Computed values

C11b WSi2 (110), 15.9 Å film; PBE; near-Fermi-level density of states (DOS, window half-width ≈ 0.2 eV) 0.400 states/eV per atom
trigonal ZnSiN2 [P3m1, trigonal]; PET-OMAD-S (machine-learned potential); bulk modulus K 182 GPa
PdSe [P63/mmc], (11-20) surface, 7.6 Å film; PET-MAD-S 1.6 (machine-learned potential); specific surface energy 0.5 J/m²
monoclinic NiCu (110) [C2/m, monoclinic], 7.1 Å film; MEAM (force field); specific surface energy 1.8 J/m²